formula & symmetry & functional & remark & energy of mixing from BeHg3Te4 and BeHg3S4 in the Amm2 structure [meV/atom] \\
\hline
BeHg3Te2S2 & Amm2 & r2SCAN50 & doubtful: it includes the strain energy of another functional's geometry & 62.08 \\